Calculated properties

clean W(110), reaction Mo(PhEt)2 → C16H19Mo* + H* (by C-H scission; Mo(PhEt)2 = bis(ethylbenzene)molybdenum) at a full inhibitor layer of (dimethylamino)trimethylsilane (bound by SiMe3(NMe2) → SiC5H14N* + ½ H2; 2.0 per nm²), less one molecule per cell,, 1.48 nm² periodic slab, gas held at 10 Pa / transition-state theory on optB88-vdW//r2SCAN+rVV10 (remark: not checked against measurements; a structure isn't fully relaxed; with estimated vibrations) / lg of the reactive collision probability at the surface at 250 °C: 0.0
gas-phase reaction SiCl(CH3)3 + Si(NH2)4 → Si(CH3)3(NHSi(NH2)3) + HCl, second reactant: a molecular model of an amino group; surface modeled: silicon nitride / transition-state theory with Eckart tunneling on ωB97M-V//ωB97X-D3(BJ) (remark: not checked against measurements) / common logarithm of the limiting high-pressure reaction probability per collision at 100 °C: -16.2 / common logarithm of the limiting high-pressure reaction probability per collision at 200 °C: -14.1 / common logarithm of the limiting high-pressure reaction probability per collision at 300 °C: -12.7 / common logarithm of the limiting high-pressure reaction probability per collision at 400 °C: -11.7